When an ordered monolayer of the carboxylic acid C5H10O2 (R-COOH → RCOO* + ½ H2, R = butyl) on pristine Ni(111) (coverage 3.85 molecules nm⁻², 1 per surface cell) is calculated with BEEF-vdW on rev-vdW-DF2 geometries (remark: not checked against measurements), the per-molecule reaction energy ΔEr (from the uncoated surface and gaseous reactant, ΔEr < 0 favorable) is -0.85 eV and the work function of the surface without the monolayer is 5.28 eV.

When an ordered monolayer of the alcohol C10H5F17O (R-OH → RO* + H*, R = 1H,1H,2H,2H-perfluorodecyl, H* on a surface anion) on rutile SnO2, clean (110) surface (coverage 2.33 molecules nm⁻², 1 per surface cell) is calculated with optB88-vdW on rev-vdW-DF2 geometries (remark: not checked against measurements; sensitive to the slab's thickness), the per-molecule reaction energy ΔEr (from the uncoated surface and gaseous reactant, ΔEr < 0 favorable) is -2.91 eV.

We ran rev-vdW-DF2 on an ordered monolayer of the carboxylic acid C7H6O2 (R-COOH → RCOO* + H*, R = phenyl, H* on a surface anion) on rutile TiO2, clean (110) surface (coverage 2.61 molecules nm⁻², 1 per surface cell) (remark: not checked against measurements; sensitive to the slab's thickness) and found that its per-molecule reaction energy ΔEr (from the uncoated surface and gaseous reactant, ΔEr < 0 favorable) is -1.93 eV and its areal reaction energy ΔE/A (uncoated surface and gas as reference, ΔE < 0 favorable) is -5.0 eV/nm².

When an ordered monolayer of the thiol C12H23F3S (R-SH → RS* + ½ H2, R = 12,12,12-trifluorododecyl) on bare Ta(110) (3.26 molecules per nm², 1 per cell) is calculated with optB88-vdW on rev-vdW-DF2 geometries (remark: not checked against measurements), the per-molecule reaction energy ΔEr (from the uncoated surface and gaseous reactant, ΔEr < 0 favorable) is -4.27 eV.

When an ordered monolayer of the amine C6H7N (R-NH2 → RNH2*, R = phenyl) on clean h-La2O3(0001) surface (coverage 4.99 molecules nm⁻², 2 per surface cell) is calculated with rev-vdW-DF2 (remark: not checked against measurements), the per-molecule reaction energy ΔEr (from the uncoated surface and gaseous reactant, ΔEr < 0 favorable) is -0.81 eV and the areal reaction energy ΔE/A (uncoated surface and gas as reference, ΔE < 0 favorable) is -4.0 eV/nm².